With r2SCAN meta-GGA, we obtain for orthorhombic Te<sub>2</sub>SO<sub>4</sub>F<sub>6</sub> (space group P2<sub>1</sub>2<sub>1</sub>2<sub>1</sub>) (remark: signs depend on the cell's orientation) a second-harmonic coefficient (d14) of 0.94 pm/V.
Calculations on triclinic InSe<sub>3</sub> (space group P1) with r2SCAN meta-GGA (remark: signs depend on the cell's orientation) yield a second-harmonic coefficient (d23) of -18.8 pm/V, a second-harmonic coefficient (d14) of 18.1 pm/V, a second-harmonic coefficient (d31) of 7.57 pm/V and a second-harmonic coefficient (d32) of -0.17 pm/V.
Calculations on Ti2FeNiSb2 (space group R3m) with r2SCAN meta-GGA (remark: signs depend on the cell's orientation) yield a second-harmonic coefficient (d33) of -197 pm/V, a second-harmonic coefficient (d31) of -52.5 pm/V and a second-harmonic coefficient (d22) of -42.5 pm/V.
With r2SCAN meta-GGA, we obtain for tetragonal VTa<sub>9</sub>O<sub>25</sub> (space group I-4) (remark: signs depend on the cell's orientation) a second-harmonic coefficient (d14) of -1.23 pm/V and a second-harmonic coefficient (d31) of -0.28 pm/V.
Calculations on rhombohedral BiYSe<sub>3</sub> (space group R3m) with r2SCAN meta-GGA (remark: signs depend on the cell's orientation) yield a second-harmonic coefficient (d22) of 89.3 pm/V, a second-harmonic coefficient (d33) of -85.6 pm/V and a second-harmonic coefficient (d31) of 51.5 pm/V.
Calculations on rhombohedral Ga<sub>2</sub>MgO<sub>4</sub> (space group R3m) with r2SCAN meta-GGA (remark: signs depend on the cell's orientation) yield a second-harmonic coefficient (d33) of 1.58 pm/V, a second-harmonic coefficient (d22) of 1.24 pm/V and a second-harmonic coefficient (d31) of -0.50 pm/V.
With r2SCAN meta-GGA, we obtain for La2NTeF (space group I-4m2, #119) (remark: signs depend on the cell's orientation) a second-harmonic coefficient (d31) of 27.2 pm/V.
Calculations on tetragonal SnInO<sub>2</sub>F (space group P4mm) with r2SCAN meta-GGA (remark: signs depend on the cell's orientation) yield a second-harmonic coefficient (d33) of -12.6 pm/V and a second-harmonic coefficient (d31) of -0.45 pm/V.